rev-vdW-DF2 gives an ordered monolayer of C6H6O (R-OH → RO* + ½ H2, R = phenyl) on pristine Cu(111) (3.64 molecules per square nanometre, with 1 in the computational cell) (remark: this kind of calculation missed its lab check; such tilts were far too large) an inclination of the molecular tails to the surface normal of 41 °.
rev-vdW-DF2 predicts that an ordered monolayer of the sulfonic acid C8H18O3S (R-SO3H → RSO3* + ½ H2, R = octyl) on pristine Mo(110) (4.77 molecules per square nanometre, with 1 in the computational cell) (remark: this kind of calculation missed its lab check; such tilts were far too large) has an inclination of the molecular tails to the surface normal of 35 °.
rev-vdW-DF2 predicts that an ordered monolayer of the phosphonic acid C4H11O3P (R-PO(OH)2 → RPO3H* + H*, R = butyl, H* on a surface anion) on HfO2(001) (monoclinic, clean surface) (3.79 molecules per square nanometre, with 1 in the computational cell) (remark: this kind of calculation missed its lab check; such tilts were far too large; includes a rearrangement of the surface) has an inclination of the molecular tails to the surface normal of 47 °.
rev-vdW-DF2 predicts that an ordered monolayer of the sulfonic acid C4H10O3S (R-SO3H → RSO3* + H*, R = butyl, H* on a surface anion) on adsorbate-free anatase TiO2(101) (2.58 molecules per square nanometre, with 1 in the computational cell) (remark: this kind of calculation missed its lab check; such tilts were far too large) has an inclination of the molecular tails to the surface normal of 57 °.